Simulation summary

monoclinic zirconium dioxide, Fe replacing Zr, ground-state structure at each charge state q | r2SCAN (remark: the spin is unsure; the supercell may bias an open shell's anisotropy; not checked against measurements) | lowest eigenvalue of the elastic dipole tensor in charge state 0 (positive for lattice expansion) -10.9 eV | intermediate eigenvalue of the elastic dipole tensor in charge state 0 (positive for lattice expansion) -3.8 eV | largest eigenvalue of the defect force-dipole tensor at charge 0 (positive when the defect expands the lattice) 0.4 eV